According to RPBE ΔSCF on r2SCAN+rVV10 geometries, a surface Co atom (bonded to 9 Co, and to Si and Br of the adsorbate; 0.2 Å above the adsorbate-free surface's top heavy atom) beside reacted SiBr4 (split into BrSi (on Co) and 3 × Br (on Co)) on clean Co(0001) (surface coverage 1.19 nm⁻²) (remark: its lab check passed, but had no case like this; its calibration, in a metal, may not carry over; other products may be lower; about the mean of a spin-split line) has a Co 2p3/2 BE (vs. E_F, one-point calibration to experiment) of 778.06 eV.